Relaxed structures from a DFT study of Sn on Ga's site at the As core of the 30° Shockley partial in GaAs (F-43m)

They can include metastable forms and reference structures, such as a clean host or a free molecule. Learned potentials proposed many of the starting structures, and made any amorphous part.

The defect in the dipole's cell (As288Ga287Sn, charge -1), relaxed in r2SCAN:
576
Lattice="21.4436 -19.6645 0.9696 20.3312 19.6645 -0.8532 0 0 16.0337" pbc="T T T"
As 12.497 9.407 -0.363
Ga 28.727 10.244 -0.281
As 17.203 6.138 -0.189
As 24.155 6.127 -0.152
Ga 19.522 6.947 -0.153
Ga 26.461 6.945 -0.203
As 19.496 9.4 -0.162
As 26.432 9.396 -0.205
Ga 14.831 10.216 -0.234
Ga 21.812 10.215 -0.153
As 14.856 12.676 -0.204
Ga 24.22 3.675 -0.101
As 21.816 12.669 -0.112
Ga 17.188 13.488 -0.127
Ga 24.128 13.493 -0.137
As 24.161 15.944 -0.056
As 17.25 15.943 -0.038
Ga 19.582 16.777 -0.007
Ga 12.981 -2.899 0.227
Ga 26.86 -2.857 0.232
Ga 10.74 -6.29 0.441
As 10.758 -3.891 0.407
As 31.641 -3.585 0.393
Ga 31.623 -6.067 0.493
As 8.398 -6.988 0.607
Ga 6.13 -2.866 0.751
Ga 33.997 -2.807 0.864
As 6.299 -0.426 1.04
Ga 4.027 0.404 1.029
As 41.207 -0.425 1.116
Ga 38.923 0.413 1.17
As 4.235 2.868 1.233
As 34.157 -0.366 1.285
Ga 6.594 3.656 1.296
As 9.63 -0.6 1.381
As 6.648 6.126 1.384
Ga 34.488 3.748 1.508
As 34.528 6.189 1.534
Ga 8.991 6.925 1.551
Ga 11.33 10.255 1.614
As 11.426 2.785 1.688
As 32.188 2.996 1.675
As 13.692 6.128 1.715
Ga 29.911 7.003 1.672
As 29.896 9.442 1.694
Ga 13.731 3.667 1.786
Ga 27.68 3.683 1.85
As 27.625 6.139 1.791
Ga 16.018 6.945 1.799
As 16.003 9.402 1.783
As 22.97 9.398 1.847
Ga 18.328 10.214 1.839
Ga 25.281 10.22 1.809
As 25.279 12.673 1.847
As 18.436 2.86 1.9
As 25.384 2.858 1.907
Ga 20.747 3.674 1.914
As 20.685 6.128 1.859
Ga 22.997 6.944 1.853
As 18.341 12.67 1.88
Ga 20.661 13.49 1.901
As 23.222 -0.419 2.038
As 30.041 -0.408 1.952
Ga 11.766 0.336 1.964
Ga 18.574 0.409 2.05
Ga 25.52 0.405 2.004
As 20.707 15.945 1.991
Ga 23.025 16.782 1.974
As 16.278 -0.411 2.078
As 18.728 -16.788 2.215
Ga 21.043 -15.959 2.187
Ga 21.103 -6.137 2.248
As 21.045 -3.685 2.175
Ga 16.402 -2.863 2.188
Ga 23.357 -2.87 2.183
As 21.109 -13.503 2.256
Ga 16.5 -12.668 2.311
Ga 23.431 -12.685 2.268
As 16.505 -10.219 2.326
As 23.453 -10.228 2.289
Ga 18.814 -9.404 2.285
Ga 25.779 -9.418 2.336
As 18.792 -6.952 2.259
As 25.77 -6.96 2.303
Ga 14.155 -6.144 2.326
As 14.109 -3.692 2.261
As 28.052 -3.68 2.28
Ga 9.577 -2.894 2.316
Ga 30.372 -2.82 2.319
Ga 28.095 -6.136 2.375
Ga 32.166 0.656 2.377
As 30.453 -10.26 2.481
Ga 11.88 -9.431 2.456
As 11.864 -6.99 2.472
As 32.793 -6.933 2.533
Ga 7.251 -6.149 2.633
As 7.278 -3.702 2.709
Ga 35.135 -6.149 2.758
As 35.188 -3.692 2.846
Ga 37.544 -2.89 2.944
As 2.814 -0.417 2.997
Ga 0.536 0.419 3.043
As 37.782 -0.437 3.157
Ga 35.501 0.365 3.25
Sn 7.922 0.213 3.284
As 7.789 2.901 3.341
As 35.614 2.854 3.461
Ga 10.166 3.611 3.608
As 10.177 6.091 3.591
Ga 33.381 6.992 3.557
As 12.499 9.414 3.647
Ga 31.084 3.85 3.69
As 31.052 6.264 3.679
Ga 12.5 6.941 3.692
Ga 28.742 10.234 3.719
As 14.925 2.853 3.83
As 28.842 2.863 3.84
As 17.19 6.124 3.82
Ga 26.468 6.955 3.801
As 19.489 9.392 3.845
As 26.437 9.406 3.801
Ga 14.83 10.225 3.775
As 14.848 12.686 3.808
As 21.92 2.855 3.927
Ga 17.249 3.669 3.884
Ga 24.221 3.674 3.905
As 24.163 6.128 3.854
Ga 19.511 6.938 3.856
Ga 21.806 10.209 3.854
As 21.81 12.663 3.894
Ga 17.179 13.491 3.887
Ga 24.123 13.483 3.867
As 19.769 -0.417 4.044
Ga 22.062 0.404 4.031
Ga 28.913 0.382 3.977
As 17.23 15.946 3.983
As 24.151 15.936 3.953
Ga 19.557 16.78 4.009
As 12.72 -0.436 4.125
As 26.629 -0.422 4.051
Ga 15.041 0.404 4.051
As 22.18 -16.783 4.187
Ga 17.576 -15.965 4.235
Ga 24.513 -15.953 4.2
As 17.578 -3.688 4.189
As 24.534 -3.693 4.211
Ga 19.878 -2.868 4.167
Ga 26.85 -2.866 4.248
As 17.642 -13.506 4.297
As 24.586 -13.497 4.276
Ga 19.953 -12.685 4.266
Ga 26.924 -12.695 4.342
As 19.969 -10.228 4.286
Ga 15.352 -9.408 4.339
Ga 22.286 -9.412 4.288
As 15.33 -6.96 4.315
As 22.27 -6.957 4.262
Ga 17.632 -6.14 4.262
Ga 24.589 -6.147 4.29
Ga 12.934 -2.881 4.262
As 13.053 -10.238 4.426
As 26.954 -10.23 4.354
As 29.299 -6.936 4.406
As 10.624 -3.637 4.428
As 31.658 -3.584 4.398
Ga 29.288 -9.411 4.458
Ga 10.674 -6.113 4.459
Ga 31.629 -6.067 4.499
As 8.393 -6.985 4.608
Ga 6.123 -2.893 4.776
Ga 34.037 -2.845 4.857
Ga 32.251 0.651 4.86
As 6.096 -0.449 5.098
As 41.142 -0.42 5.149
Ga 3.877 0.445 5.053
Ga 38.856 0.413 5.213
As 4.215 2.889 5.238
As 34.371 -0.432 5.28
Ga 6.58 3.693 5.322
As 6.636 6.151 5.397
Ga 34.51 3.75 5.484
As 34.538 6.189 5.538
As 32.227 2.976 5.638
Ga 8.986 6.927 5.559
Ga 11.328 10.256 5.623
As 11.376 2.794 5.702
As 13.677 6.113 5.727
Ga 29.906 7.009 5.709
As 29.894 9.445 5.713
Ga 13.717 3.646 5.802
Ga 27.672 3.687 5.827
As 27.62 6.142 5.799
Ga 16.008 6.933 5.809
As 15.997 9.393 5.789
Ga 18.324 10.206 5.847
Ga 25.273 10.202 5.818
As 30.241 -0.351 5.946
As 18.44 2.857 5.904
As 25.378 2.857 5.915
Ga 20.75 3.671 5.92
As 20.684 6.123 5.865
Ga 22.996 6.937 5.858
As 22.963 9.388 5.853
As 25.26 12.649 5.857
As 18.338 12.662 5.885
Ga 20.657 13.484 5.907
As 16.302 -0.422 6.023
Ga 18.592 0.407 6.019
Ga 25.486 0.403 6.04
As 20.698 15.939 5.994
Ga 23.009 16.78 5.977
As 23.199 -0.423 6.061
As 18.71 -16.788 6.228
Ga 21.027 -15.956 6.2
As 14.121 -3.711 6.245
As 21.044 -3.688 6.186
Ga 16.411 -2.873 6.181
Ga 23.354 -2.874 6.193
Ga 11.585 0.379 6.195
As 21.102 -13.5 6.266
Ga 16.507 -12.667 6.315
Ga 23.424 -12.679 6.28
As 16.509 -10.219 6.334
As 23.453 -10.222 6.298
Ga 18.817 -9.406 6.294
Ga 25.781 -9.41 6.346
As 18.793 -6.954 6.269
As 25.778 -6.951 6.311
Ga 14.164 -6.161 6.321
Ga 21.104 -6.141 6.258
As 28.076 -3.66 6.284
Ga 30.4 -2.784 6.317
Ga 11.88 -9.438 6.427
As 11.867 -6.998 6.407
Ga 28.106 -6.122 6.381
As 30.45 -10.259 6.491
As 32.789 -6.932 6.546
Ga 7.235 -6.211 6.64
Ga 9.519 -2.992 6.567
As 7.226 -3.777 6.732
Ga 35.128 -6.147 6.779
As 35.17 -3.688 6.883
Ga 37.52 -2.877 6.967
As 2.749 -0.419 7.024
Ga 0.494 0.425 7.062
Ga 7.263 0.416 7.064
As 9.471 -0.604 7.221
As 37.694 -0.418 7.215
Ga 35.402 0.443 7.34
As 7.739 2.84 7.334
As 35.595 2.9 7.483
Ga 10.139 3.591 7.632
As 10.151 6.076 7.605
Ga 33.377 6.988 7.559
Ga 31.086 3.729 7.676
As 31.072 6.181 7.676
Ga 12.485 6.928 7.703
As 12.492 9.404 7.654
Ga 28.729 10.225 7.731
As 14.948 2.85 7.835
As 28.814 2.886 7.838
As 17.197 6.131 7.828
Ga 26.461 6.939 7.812
As 26.43 9.389 7.811
Ga 14.827 10.212 7.783
As 14.851 12.673 7.814
Ga 29 0.442 7.91
As 21.918 2.852 7.937
Ga 17.261 3.679 7.887
Ga 24.221 3.672 7.915
As 24.155 6.124 7.864
Ga 19.517 6.941 7.863
As 19.491 9.394 7.854
Ga 21.807 10.208 7.863
As 21.806 12.662 7.903
Ga 17.182 13.485 7.892
Ga 24.117 13.48 7.876
As 26.702 -0.41 8.027
Ga 15.202 0.407 8.027
Ga 22.034 0.4 8.046
As 17.238 15.94 7.982
As 24.133 15.933 7.958
Ga 19.565 16.775 8.018
As 12.951 -0.461 8.079
As 19.737 -0.418 8.053
As 22.17 -16.78 8.196
Ga 24.502 -15.946 8.212
As 17.57 -3.69 8.197
As 24.544 -3.686 8.217
Ga 19.872 -2.869 8.175
Ga 26.862 -2.858 8.248
Ga 17.574 -15.959 8.253
As 17.639 -13.501 8.309
As 24.58 -13.491 8.289
Ga 19.951 -12.683 8.279
As 19.972 -10.227 8.296
Ga 15.344 -9.416 8.346
Ga 22.288 -9.41 8.299
As 15.323 -6.966 8.324
As 22.275 -6.955 8.27
Ga 17.627 -6.143 8.27
Ga 24.595 -6.141 8.298
Ga 12.985 -2.921 8.26
Ga 26.917 -12.686 8.36
As 13.037 -10.23 8.426
As 26.95 -10.224 8.369
As 29.295 -6.935 8.417
As 10.752 -3.893 8.436
As 31.641 -3.584 8.411
Ga 29.285 -9.409 8.468
Ga 10.735 -6.302 8.458
Ga 31.623 -6.066 8.511
As 8.398 -7.009 8.616
Ga 6.102 -2.908 8.761
Ga 33.997 -2.806 8.883
As 6.114 -0.441 9.004
Ga 3.878 0.442 9.041
As 41.161 -0.427 9.174
Ga 38.89 0.414 9.209
As 4.211 2.887 9.246
As 34.159 -0.365 9.305
Ga 6.579 3.682 9.326
As 6.635 6.142 9.408
Ga 34.488 3.746 9.525
As 34.528 6.187 9.549
Ga 8.983 6.928 9.575
Ga 11.328 10.253 9.632
As 11.428 2.805 9.69
As 32.188 2.996 9.694
As 13.691 6.128 9.731
Ga 29.911 6.996 9.688
As 29.897 9.432 9.71
As 9.573 -0.625 9.777
Ga 13.746 3.67 9.802
As 27.624 6.135 9.808
Ga 16.018 6.944 9.817
As 16.002 9.401 9.8
Ga 25.276 10.205 9.825
As 18.44 2.858 9.913
As 25.384 2.857 9.923
Ga 20.75 3.673 9.928
Ga 27.68 3.68 9.866
As 20.685 6.125 9.875
Ga 22.996 6.939 9.869
As 22.965 9.391 9.862
Ga 18.328 10.213 9.857
As 18.34 12.669 9.897
As 25.269 12.655 9.86
Ga 20.661 13.488 9.919
As 30.04 -0.407 9.97
Ga 11.769 0.383 10.025
Ga 25.523 0.404 10.018
As 20.706 15.943 10.008
Ga 23.023 16.776 9.995
As 16.303 -0.421 10.072
As 23.225 -0.42 10.051
Ga 18.592 0.408 10.052
As 18.717 -16.786 10.238
Ga 21.03 -15.953 10.213
As 21.049 -3.687 10.19
Ga 16.419 -2.874 10.198
Ga 23.359 -2.871 10.198
As 21.102 -13.499 10.279
Ga 16.501 -12.671 10.328
Ga 23.423 -12.68 10.296
As 16.507 -10.222 10.342
As 23.449 -10.224 10.312
Ga 18.815 -9.407 10.302
As 18.795 -6.955 10.275
As 25.768 -6.956 10.324
Ga 14.169 -6.167 10.337
Ga 21.105 -6.14 10.264
As 14.13 -3.715 10.272
As 28.051 -3.679 10.298
Ga 30.371 -2.82 10.336
Ga 25.775 -9.413 10.36
Ga 28.094 -6.135 10.394
Ga 9.563 -3.021 10.381
Ga 32.166 0.656 10.397
As 30.449 -10.259 10.501
Ga 11.887 -9.458 10.461
As 11.88 -7.023 10.468
As 32.792 -6.934 10.552
Ga 7.244 -6.202 10.64
As 7.258 -3.761 10.703
Ga 35.133 -6.15 10.777
As 35.185 -3.693 10.866
Ga 7.499 0.395 10.857
Ga 37.54 -2.891 10.968
As 2.804 -0.424 11.042
Ga 0.527 0.421 11.086
As 37.769 -0.438 11.197
Ga 35.492 0.366 11.281
As 7.804 2.82 11.314
As 35.61 2.856 11.484
Ga 10.184 3.585 11.628
As 10.168 6.072 11.607
Ga 33.382 6.987 11.574
Ga 31.082 3.85 11.708
As 31.051 6.264 11.698
Ga 12.496 6.931 11.711
As 12.497 9.407 11.663
Ga 28.742 10.224 11.736
As 14.941 2.854 11.844
As 17.197 6.129 11.836
Ga 26.467 6.951 11.818
As 26.436 9.401 11.818
Ga 14.829 10.222 11.792
As 14.848 12.684 11.825
As 21.921 2.855 11.943
As 28.84 2.863 11.858
Ga 17.261 3.674 11.898
Ga 24.222 3.673 11.922
As 24.163 6.127 11.871
Ga 19.517 6.942 11.872
As 19.494 9.396 11.862
Ga 21.812 10.213 11.871
As 21.821 12.669 11.91
Ga 17.182 13.49 11.905
Ga 24.136 13.49 11.884
Ga 15.109 0.406 12.044
Ga 22.069 0.404 12.044
Ga 28.91 0.382 11.994
As 17.235 15.945 12.002
As 24.183 15.945 11.961
Ga 19.566 16.777 12.03
As 12.815 -0.451 12.097
As 19.779 -0.417 12.053
As 26.626 -0.421 12.069
As 22.179 -16.781 12.207
Ga 24.514 -15.956 12.23
As 17.586 -3.691 12.205
As 24.532 -3.691 12.23
Ga 19.884 -2.868 12.182
Ga 17.572 -15.963 12.26
As 17.638 -13.504 12.32
As 24.584 -13.499 12.301
Ga 19.949 -12.683 12.291
As 19.966 -10.226 12.308
Ga 22.283 -9.41 12.311
As 15.335 -6.967 12.333
As 22.267 -6.956 12.282
Ga 17.636 -6.143 12.278
Ga 24.587 -6.144 12.311
Ga 12.961 -2.903 12.266
Ga 26.848 -2.865 12.266
Ga 26.921 -12.694 12.373
As 13.055 -10.245 12.442
As 26.953 -10.229 12.377
Ga 15.353 -9.414 12.356
As 29.298 -6.936 12.425
As 10.675 -3.732 12.428
As 31.656 -3.584 12.416
Ga 29.286 -9.411 12.48
Ga 10.699 -6.187 12.458
Ga 31.628 -6.067 12.517
As 8.396 -6.997 12.624
Ga 6.173 -2.901 12.76
Ga 34.034 -2.846 12.876
As 6.388 -0.442 12.911
Ga 32.245 0.653 12.881
Ga 4.077 0.409 12.997
As 41.156 -0.424 13.189
Ga 38.867 0.414 13.244
As 4.255 2.868 13.245
As 34.361 -0.432 13.305
Ga 6.617 3.65 13.328
As 6.654 6.121 13.405
Ga 34.507 3.754 13.506
As 34.535 6.194 13.561
Ga 8.994 6.919 13.58
Ga 11.329 10.254 13.64
As 11.414 2.8 13.71
As 32.224 2.978 13.658
As 13.689 6.122 13.743
Ga 29.904 7.012 13.729
As 29.893 9.448 13.735
Ga 13.739 3.66 13.816
Ga 27.671 3.687 13.845
As 27.619 6.143 13.817
Ga 16.017 6.943 13.825
As 16.004 9.401 13.806
Ga 25.275 10.205 13.835
As 18.445 2.861 13.922
As 25.376 2.858 13.933
Ga 20.753 3.675 13.937
As 20.687 6.127 13.882
Ga 22.998 6.94 13.875
As 22.965 9.391 13.871
Ga 18.331 10.213 13.864
As 18.349 12.669 13.901
As 25.265 12.652 13.876
Ga 20.671 13.492 13.924
As 16.335 -0.419 14.031
As 30.235 -0.351 13.964
Ga 18.615 0.411 14.031
As 20.727 15.947 14.007
Ga 23.049 16.785 13.991
As 23.194 -0.421 14.082
Ga 11.699 0.379 14.108
Ga 25.483 0.404 14.059
As 18.715 -16.786 14.248
Ga 21.034 -15.959 14.223
As 21.042 -3.685 14.207
Ga 16.421 -2.871 14.195
Ga 23.352 -2.871 14.213
As 21.104 -13.502 14.287
Ga 16.504 -12.664 14.337
Ga 23.426 -12.682 14.304
As 23.453 -10.224 14.318
Ga 18.813 -9.402 14.315
As 18.79 -6.951 14.291
As 25.777 -6.95 14.33
Ga 14.168 -6.163 14.337
Ga 21.1 -6.137 14.278
As 14.134 -3.713 14.261
As 28.074 -3.66 14.302
Ga 30.398 -2.783 14.335
As 16.505 -10.215 14.357
Ga 11.884 -9.449 14.447
Ga 25.78 -9.41 14.367
As 11.877 -7.015 14.43
Ga 28.105 -6.122 14.399
As 30.453 -10.265 14.507
Ga 9.557 -3.059 14.512
As 32.79 -6.934 14.562
Ga 7.237 -6.202 14.656
As 7.242 -3.77 14.744
Ga 35.13 -6.148 14.795
As 35.173 -3.689 14.899
As 9.637 -0.667 14.889
Ga 37.524 -2.879 14.984
As 2.906 -0.418 15
Ga 7.43 0.367 15.032
Ga 0.609 0.415 15.051
As 37.694 -0.419 15.233
As 7.79 2.812 15.347
Ga 35.402 0.445 15.358
As 35.597 2.902 15.501
As 10.166 6.067 15.619
Ga 33.374 6.996 15.583
Ga 10.173 3.577 15.656
Ga 31.084 3.733 15.694
As 31.071 6.184 15.696
Ga 12.492 6.931 15.719
Ga 28.997 0.443 15.929
As 14.955 2.857 15.855
As 28.812 2.887 15.856
Ga 17.263 3.686 15.905
As 26.699 -0.409 16.045
Ga 15.238 0.414 16.033
As 21.916 2.855 15.956
As 13.004 -0.44 16.059
As 19.73 -0.413 16.081
Ga 22.029 0.402 16.069
As 22.201 -16.785 16.207
Ga 24.536 -15.967 16.228
As 17.564 -3.682 16.221
As 24.542 -3.685 16.235
Ga 19.867 -2.864 16.196
Ga 17.577 -15.958 16.271
As 17.639 -13.501 16.328
As 24.595 -13.507 16.3
Ga 19.951 -12.682 16.297
As 19.971 -10.225 16.314
Ga 22.287 -9.408 16.316
As 15.316 -6.957 16.349
As 22.274 -6.953 16.288
Ga 17.621 -6.135 16.291
Ga 24.594 -6.14 16.316
Ga 26.932 -12.704 16.37
As 26.956 -10.236 16.38
Ga 15.34 -9.407 16.368
As 29.295 -6.937 16.432
As 13.032 -10.221 16.456
Ga 29.287 -9.413 16.483
